r²SCAN+rVV10 gives the etch step (*Si)2(*SiF)Si• + CF4(g) → (*Si)2(*SiF)SiF + CF3(g) (the dangling bond taking F from CF4) on Si(100)-(2×1):F with one F on each dimer atom (in-plane supercell area: 1.18 nm2) a new Si–F bond length in the product of 1.60 Å.
r²SCAN+rVV10 gives the etch step (*N)2SiF2 + HF(g) → (*N)SiF3 + *NH (HF breaking the Si-N back bond, with a neighbouring group of the surface as the proton's relay; once the site has reacted with 1 HF; the site also has a dative bond to *NH) on amorphous Si₃N₄ functionalized with NH₂ (4.3/nm²) and NH (4.3/nm²) (at the Si that starts bonded to F at 1.64, F at 1.68, N at 1.86, N at 1.96 and N at 1.97 Å, whose 1.86 Å bond breaks, 1.16 nm² cell) (remark: its edge-sharing tetrahedra may be unusually reactive; one patch of a glass that a learned potential made; one site of one small amorphous model; other bonds change too; the surface is metastable, as it has a lower form) a new Si-F bond length in the product of 1.58 Å, a length of the new N-H bond in the product (shorter of two) of 1.02 Å and a length of the new N-H bond in the product (longer of two) of 1.02 Å.
r²SCAN+rVV10 predicts that the etch step (*O)3Si(OH) + FNO(g) → (*O)3SiF + OH(NO)(g) (FNO replacing OH) on amorphous SiO₂ surface with 4.1 OH nm⁻² (reactant-state bonds at one Si centre: r(Si–O) = 1.59/1.61/1.64/1.65 Å, cell area = 1.45 nm²) (remark: one patch of a glass that a learned potential made; one site of one small amorphous model; the surface is metastable, as it has a lower form) has a new Si–F bond length in the product of 1.58 Å.
r²SCAN+rVV10 gives the etch step (*Ge)2(*GeF)SiF + F2(g) → (*Ge)2SiF2 + *GeF2 (F2 breaking the Si-Ge dimer bond) on Si₀.₅Ge₀.₅(100)-(2×1), with one F on each dimer atom (four-coordinate silicon site, initial bond distances 1.59 Å to fluorine and 2.38, 2.39 and 2.46 Å to germanium, 1.22 nm² cell) (remark: one random arrangement of the alloy) a new Si–F bond length in the product of 1.58 Å and a new Ge–F bond length in the product of 1.72 Å.